(301)-oriented tetragonal PdCs₂I₂Cl₄ surface [I4/mmm]; r2SCAN meta-GGA; surface energy γ: 0.15 J/m^2
(101̄1)-oriented hexagonal Al₃Ag surface [P6₃/mmc]; r2SCAN+rVV10; surface energy γ: 0.69 J/m^2
(101)-oriented tetragonal Ni₃Sc surface [P4₁2₁2]; r2SCAN meta-GGA; surface energy γ: 2.13 J/m^2
(101)-oriented monoclinic Fe₂ScTbSi₄ surface [P2₁/m], NM calculation; r2SCAN meta-GGA; surface energy γ: 1.68 J/m^2
(213)-oriented tetragonal RuNiHf₂Sb₂ surface [I4̄2d], NM calculation; r2SCAN meta-GGA (remark: may be polar); surface energy γ: 1.96 J/m^2
BaW24Al4B24As2 [P-42m], (001) surface; r2SCAN meta-GGA; surface energy γ: 0.58 J/m^2
(101̄0)-oriented hexagonal Ni₃MgB₂ surface [P6₂22], NM calculation; r2SCAN meta-GGA; surface energy γ: 2.05 J/m^2
MgB2N2 [R-3m], (10-17) surface; r2SCAN+rVV10; surface energy γ: 0.87 J/m^2
(022̄1)-oriented rhombohedral SnPdRhHf₂As surface [R3m]; r2SCAN meta-GGA (remark: may be polar); surface energy γ: 1.94 J/m^2
(110)-oriented monoclinic PbSeO₄ surface [C2/c]; r2SCAN+rVV10; surface energy γ: 0.49 J/m^2
(110)-oriented cubic IrVSi surface [F4̄3m]; r2SCAN meta-GGA; surface energy γ: 2.63 J/m^2
half-Heusler LiGaSn [F-43m], (331) surface; r2SCAN meta-GGA (remark: perhaps lowered by a distortion); surface energy γ: 0.63 J/m^2
(11̄0)-oriented triclinic Ta₆UPtLa₈O₃₂ surface [P1]; r2SCAN meta-GGA; surface energy γ: 1.21 J/m^2
(201)-oriented tetragonal PdRe₃Ti₄ surface [P4/mmm]; r2SCAN meta-GGA; surface energy γ: 2.93 J/m^2
(111̄)-oriented monoclinic In₂GeTe₆ surface [C2/c]; r2SCAN+rVV10; surface energy γ: 0.19 J/m^2
(102)-oriented orthorhombic Hf₂MgN₃ surface [Pnma]; r2SCAN meta-GGA; surface energy γ: 1.66 J/m^2
(201̄)-oriented orthorhombic GaAg₃Mg₂ surface [Cmmm]; r2SCAN meta-GGA; surface energy γ: 0.82 J/m^2
(001)-oriented orthorhombic Co₄Fe₅Ge surface [Cmmm]; r2SCAN meta-GGA; surface energy γ: 2.38 J/m^2
Ti3Mo2Tc2 [R-3m], (11-23) surface; r2SCAN meta-GGA; surface energy γ: 3.00 J/m^2
(100)-oriented monoclinic Ti₃BeCs₂O₈ surface [P2₁]; r2SCAN meta-GGA (remark: perhaps lowered by a distortion); surface energy γ: 0.48 J/m^2
GaSi3C3N [R3m], (11-20) surface; r2SCAN meta-GGA; surface energy γ: 2.84 J/m^2
Bi2ZrO5 [Pnma], (010) surface; r2SCAN meta-GGA; surface energy γ: 0.58 J/m^2
Zr7Sn15TaMoO48 [P1], (011) surface; r2SCAN meta-GGA (remark: may be polar); surface energy γ: 1.23 J/m^2
(104)-oriented tetragonal RhTcV₆ surface [I4/mmm]; r2SCAN meta-GGA; surface energy γ: 3.24 J/m^2
(112̄)-oriented monoclinic Ba₄As₂Te surface [Cc]; r2SCAN+rVV10 (remark: may be polar); surface energy γ: 0.66 J/m^2
(051)-oriented orthorhombic Sn₂InCuCo₃Nb₃ surface [Imm2], NM calculation; r2SCAN meta-GGA (remark: may be polar); surface energy γ: 2.11 J/m^2
(001)-oriented tetragonal NiNdB surface [P4/nmm], NM calculation; r2SCAN meta-GGA; surface energy γ: 0.67 J/m^2
Gd8AgGa7O24 [P-1], (011) surface; r2SCAN meta-GGA; surface energy γ: 1.28 J/m^2
CaNi4B [P6/mmm], (11-23) surface, no spin; r2SCAN meta-GGA; surface energy γ: 2.01 J/m^2
(101)-oriented monoclinic InTeI surface [P2₁/c]; r2SCAN+rVV10; surface energy γ: 0.22 J/m^2
Mg4Co2TiO8 [I4/mmm], (001) surface; r2SCAN meta-GGA; surface energy γ: 1.07 J/m^2
(211)-oriented cubic Ga₄Mn surface [Im3̄m]; r2SCAN meta-GGA; surface energy γ: 1.23 J/m^2